First-principles data

NbTaSb2 (P1), Cm order by GGA-PBEsol => volume 20.7 Å³ per atom
AlF3 (Pm-3m) by HSE06@PBE => calculated VBM–CBM gap 10.07 eV; vs measured: AlF3 (R-3c): band gap = 11.0 eV (approximate value)
chalcopyrite MgSiP2 by SevenNet-0 (machine-learned potential) => elastic modulus C44 32.92 GPa, ν (Hill average) 0.339, longitudinal wave velocity of the polycrystalline aggregate 6.823 km/s, transverse sound velocity vt of the polycrystalline aggregate 3.371 km/s, elastic Debye temperature θD 407.1 K
ZrHfO4 (Pmn2_1), at 2 GPa by GGA-PBE => lattice constant a 3.242 Å, b 9.737 Å, c lattice constant 4.867 Å, crystal density 7.213 g/cm³, average distance from each atom to its closest neighbor 2.100 Å, average distance from the Zr site to its 6 nearest neighbors 2.104 Å